First-principles data

harmonic transition-state theory on r²SCAN+rVV10//rev-vdW-DF2 gives the reaction AlH3(N(CH3)3)* → AlH2(N(CH3)3)* + H* on Ir(111) precovered with 11.6 Al per nm² (1.03 nm² cell) (remark: the same calculation in rev-vdW-DF2 missed its lab check on clean surfaces' barriers; the surface itself rearranges; an adsorbed state may be short-lived; the search may have missed a lower arrangement of the layer; no saddle, as the path falls straight to the products; may be too fast, as any rise to the separated fragments isn't counted) a log10 of the rate constant of the forward reaction in s⁻¹ at 200 °C of 12.9, a log10 of the rate constant of the forward reaction in s⁻¹ at 300 °C of 12.9 and a log10 of the rate constant of the forward reaction in s⁻¹ at 400 °C of 12.9.

ωB97M-V//ωB97X-D3(BJ) gives gaseous Ta(NtBu)(NMe2)3 (name: (tert-butylimido)tris(dimethylamido)tantalum) (remark: not checked against measurements; the ion is at best metastable) an EA (adiabatic) of -0.32 eV and a vertical detachment energy (VDE) of the anion of 0.70 eV.

PBEsol predicts that the band of the O-H stretch of weakly hydrogen-bonded OH bonded to Si (the higher in wavenumber of 2 such; 2 modes per cell) at the reacting site after the step O-H* + HfCl4 → O-HfCl3* + HCl on α-cristobalite SiO2(101) with 4.9 single silanols per nm² (1.6 nm² cell) (remark: not checked against measurements; the product may have lower forms) has an IR band intensity per simulation cell (electric field along the surface normal) of 140 km/mol.

r²SCAN+rVV10 predicts that one HF molecule in organosilicate glass (SiCOH) with two methyl groups to three Si (modelled as Si27C18O45H54) (at one cell's lowest site, centred 2.12 Å from the nearest atom of the undisturbed glass, closest contact H to O 1.59 Å, at rest) (remark: the glass is a bond-switching model) has a highest harmonic frequency from the guest-only partial Hessian of 3320 1/cm, a rigid-host harmonic frequency ω of guest mode 2 (in descending order of frequency) of 870 1/cm, a 3rd highest harmonic vibrational wavenumber of the guest in the rigid glass of 760 1/cm, a harmonic vibrational frequency of the guest's 4th highest mode with the glass atoms frozen of 210 1/cm, a harmonic vibrational frequency of the guest's 5th highest mode with the glass atoms frozen of 110 1/cm and a harmonic vibrational frequency of the guest's 6th highest mode with the glass atoms frozen of 70 1/cm.

rev-vdW-DF2 predicts that the reaction Mo((CH3)3CNH)((CH3)3CN)(NH2)* + H* → Mo((CH3)3CN)(NH2)* + (CH3)3CNH2* on Mo/N-terminated β-Mo2N(001) (remark: this method puts whole depositions too far uphill; the program warned about an electronic state) has a reaction energy E_rxn, non-interacting separate adsorbates of 0.16 eV.

r²SCAN gives F on O's site next to Si on Hf's site in monoclinic HfO2 (space group P21/c) (in its lowest form at each charge) (remark: its two charges lie on unlike sites or axes; not checked against measurements) a (−1/0) charge transition level above the VBM of 4.09 eV, a pressure coefficient of ε(0/-1) − EV of 49 meV/GPa and a pressure coefficient of EC − ε(0/-1) of -44 meV/GPa.

scalar-relativistic r²SCAN predicts that an isolated pair of neutral C and Cu atoms (lowest electronic state found, spin-unrestricted) has a ⟨S²⟩(R = 0.125 Å) of 0.76, a ⟨S²⟩(R = 0.15 Å) of 0.76, a ⟨S²⟩(R = 0.2 Å) of 0.77, a ⟨S²⟩(R = 0.25 Å) of 0.76, a ⟨S²⟩(R = 0.3 Å) of 0.76 and a ⟨S²⟩(R = 0.35 Å) of 0.76.

RPBE//rev-vdW-DF2 predicts that *SiH2 → *SiH + *H over Ru(10-15) (remark: the top lies below the separated reactants or products) has an activation energy (Ea) relative to the adsorbed reactant state of -0.02 eV.

scalar-relativistic r²SCAN predicts that an isolated system of one neutral carbon atom and one neutral silicon atom (lowest electronic state found) has a highest occupied molecular orbital energy at a separation of 0.07 Å of -2.13 eV, a highest occupied molecular orbital energy at a separation of 0.1 Å of -2.39 eV, a highest occupied molecular orbital energy at a separation of 0.125 Å of -2.45 eV, a highest occupied molecular orbital energy at a separation of 0.15 Å of -1.99 eV, a highest occupied molecular orbital energy at a separation of 0.2 Å of -9.91 eV and a highest occupied molecular orbital energy at a separation of 0.25 Å of -9.54 eV.

PBEsol gives vacancy-mediated Li diffusion on the Zn sublattice in ZnO (path: the lowest for long-range travel within one plane, charge -3) (remark: the pair may not be bound; not checked against measurements) a migration energy barrier of 1.02 eV.

r²SCAN+rVV10 with HSE06 band edges gives an Ir atom occupying a B lattice site (Ir_B) in h-BN a ZPL position for hole capture by a center of charge -1 of 3.80 eV, a relaxation energy for hole capture in charge state -1 of 0.63 eV, an average vibrational quantum for hole capture by a center of charge -1 of 94 meV, a Huang–Rhys factor (lower bound) for hole capture in the -1 charge state of 6.7, a ΔEb (classical, nonradiative hole capture, q = -1) of 3.94 eV and a PL FWHM (300 K, hole capture, initial charge -1) of 0.59 eV.

B2GP-PLYP-D3(BJ)//ωB97X-D3(BJ) predicts that Ge(GeH3)Cl2⁻ formation by electron attachment to gas-phase Ge(GeH3)Cl3 with loss of a neutral chlorine atom (remark: not checked against measurements) has a thermochemical onset at 0 K of 0.80 eV.

r²SCAN predicts that an O atom (bonded to 1 Ga and 3 Zn; 2.57 Å from the defect) at an O vacancy (charge 0; the missing O was bonded to 1 Ga and 2 Zn; nearest metals Ga at 1.6 Å, Zn at 1.7 Å, Zn at 2.4 Å, Zn at 2.8 Å and Zn at 2.8 Å) in amorphous Ga-Zn oxide (Ga:Zn = 1:5) (remark: not checked against measurements; a learned potential made the glass; with the core hole its sign may differ) has a ΔEB(O 1s, initial state) with respect to the pristine-film O average of 0.54 eV and an initial-state contribution to the O 1s binding energy shift, referenced to the same atom with no defect present of -0.03 eV.

r²SCAN+rVV10 gives wurtzite GaN alloyed with Zn and Zr at 12.5% and 12.5% of the cation sites, respectively (stress-free, one quasi-random Ga36Zn6Zr6N48 cell) (remark: not checked against measurements) a longitudinal acoustic velocity along c (open circuit) of 7.13 km/s.

optB88-vdW//rev-vdW-DF2 predicts that the CH3C(C)NCHC* + O* → CH2C(C)NCHC* + OH* step on the (111) surface of Ni (remark: not checked against measurements) has a reaction energy E_rxn, non-interacting separate adsorbates of 0.90 eV.

HSE06 on r²SCAN geometries predicts that a Zn atom (neighbours O at 1.91, 1.92 and 2.10 Å; nearest metal Zn at 2.78 Å; 1.91 Å from the defect) at an O vacancy (charge +1; the missing O was bonded to 1 In and 2 Zn; nearest metals Zn at 1.9 Å, Zn at 1.9 Å, In at 2.1 Å, Zn at 3.3 Å and Zn at 3.4 Å) in amorphous In-Zn oxide (In:Zn = 1:2) (remark: a learned potential made the glass; this form is never the stable one in HSE06) has a local s spin magnetization inside the PAW sphere of 0.031 electrons, a p-electron spin moment of the atom within its PAW sphere of 0.034 electrons and a d-orbital spin population in the atom's PAW sphere of 0.003 electrons.

PBEsol on r²SCAN geometries gives Zn-site Sc at the (111) ISF in ZnTe (space group F-43m) (charge +1) (remark: not checked against measurements) a dopant segregation energy at the site closest to the fault plane, taken from the side of the polar fault with the lower dopant energy, negative values meaning segregation is favored of -0.059 eV.

transition-state theory on rev-vdW-DF2//r²SCAN+rVV10 gives the reaction RuCpEt(CO)2 → Ru(C5H5)Et(CO)* + CO (RuCpEt(CO)2 = dicarbonyl(cyclopentadienyl)(ethyl)ruthenium) on a-Al2O3 (7.2 OH/nm²) (1.11 nm² cell, gas at 10 Pa) (remark: this method missed its lab check on sticking probabilities; includes a surface proton's move; one patch of a glass that a learned potential made; the slab has a lower form; with estimated vibrations) a log₁₀ of the net reaction rate per surface site (s⁻¹) at 150 °C, side reactions ignored of -17.5, a log₁₀ of the net reaction rate per surface site (s⁻¹) at 250 °C, side reactions ignored of -14.5, a log₁₀ of the net reaction rate per surface site (s⁻¹) at 350 °C, side reactions ignored of -12.5 and a log₁₀ of the net reaction rate per surface site (s⁻¹) at 450 °C, side reactions ignored of -11.0.

r²SCAN predicts that wz-GaN with a cation-site In concentration of 8.33% (stress-free, one quasi-random Ga44In4N48 cell) (remark: not checked against measurements) has an a-axis lattice parameter of 3.214 Å and a lattice constant c of 5.229 Å.

r²SCAN+rVV10 gives the reaction O-H* + MoO2(acac)2 → O-MoO(OH)(acac)2* (MoO2(acac)2 = bis(acetylacetonato)dioxomolybdenum) on amorphous WO3 slab with a surface OH density of 4.1 per nm², modeling the native oxide on tungsten (1.46 nm² cell) (remark: one patch of a glass that a learned potential made) a Bader charge of the reacting H atom at the transition state of 0.66 e and a Bader charge of the reacting Mo atom at the transition state of 2.82 e.

LDA gives wz-ZnO with a cation-site Be concentration of 41.7% (stress-free, one quasi-random Zn28Be20O48 cell, uniform polarization reversal through the layered hexagonal structure) (remark: not checked against measurements) a switching barrier Eb of 240.3 meV per formula unit, an energy of the switched state relative to the initial state, with the dopant sites unchanged of 1.0 meV per formula unit and a ferroelectric polarization Ps along c, half of the total reversal 2P_s of 102.5 μC/cm2.

r²SCAN predicts that a Zn atom (neighbours O at 1.89, 1.92, 1.99 and 2.15 Å; nearest metal In at 2.92 Å; 4.43 Å from the defect) at interstitial H (charge 0; as H on metal; nearest metals Zn at 1.7 Å, Ga at 2.5 Å, Ga at 2.8 Å, Ga at 2.9 Å and In at 2.9 Å) in amorphous In-Ga-Zn-O (In:Ga:Zn = 1:2:1) (remark: a learned potential made the glass; this form is never the stable one in HSE06) has a local s spin magnetization inside the PAW sphere of -0.001 electrons, a p-electron spin moment of the atom within its PAW sphere of 0.001 electrons and a d-orbital spin population in the atom's PAW sphere of 0.006 electrons.

r²SCAN+rVV10 on rev-vdW-DF2 geometries predicts that an ordered monolayer of the thiol C12H26S (R-SH → RS* + ½ H2, R = dodecyl) on W(110) (clean surface) (4.04 molecules per nm², 2 per cell) (remark: this kind of calculation missed its lab check; such changes were mostly too negative) has a work function change upon coating of -2.19 eV.

ωB97X-D3(BJ) gives the reactant adduct in the vapor-phase ligand-exchange step RhF6 + AlCl3 → RhClF5 + AlCl2F (quartet) a Rh–F separation for the bond that undergoes scission in the reaction of 2.01 Å, a Rh–F Mayer BO (bond cleaved in the reaction) of 0.41, an Al–Cl separation for the bond that undergoes scission in the reaction of 2.20 Å, an Al–Cl Mayer BO (bond cleaved in the reaction) of 0.82, a distance between the Rh and Cl atoms that become bonded in the reaction of 4.32 Å and a Mayer bond order of the new Rh–Cl bond made by the reaction of 0.00.